optB88-vdW//r²SCAN+rVV10 gives the reaction O-H* + RuCp2 → O-Ru(C5H5)* + CpH (RuCp2 = bis(cyclopentadienyl)ruthenium) at a full inhibitor layer of (dimethylamino)trimethylsilane (bound by SiMe3(NMe2) + H* → SiC3H9* + C2H7N; 0.7 per nm²) on SiOCH model surface of methylated a-SiO₂ (2.8 Si-CH₃/nm², 1.4 OH/nm²) (in-plane cell area 1.45 nm²) (remark: not checked against measurements; one patch of a glass that a learned potential made; the slab may have a lower form) a transition-state energy (relative to the separated reactants) of 1.56 eV, an activation barrier (from the adsorbed state) of 2.35 eV, a shift of the transition-state energy by the inhibitor (inhibited less uninhibited surface, each at its best site) of 0.51 eV, a reaction energy (from the separated reactants to the adsorbed products) of 0.72 eV and a reaction energy (from the separated reactants to the separated products) of 2.22 eV.